First-principles data

crystal & symmetry & method & density [g/cm³] & E$_{hull}$ (compound itself excluded from the hull) [meV/atom] & cohesive energy per atom [eV per atom] \\
\hline
Si$_{2}$SbAs$_{3}$ & Pbam, no. 55 & r2SCAN+rVV10 & 4.54 & 16 & 3.68 \\